Task: estimate the MACE-MPA-0 (machine-learned potential) result for NaKHCl in I4̄m2, no. 119.
Answer: cell volume per atom 24.0 Å³/atom

Task: estimate the MACE-MPA-0 (machine-learned potential) result for ordered Ta₀.₅Nb₀.₅N in P6̄m2, no. 187.
Answer: cell volume per atom 10.8 Å³/atom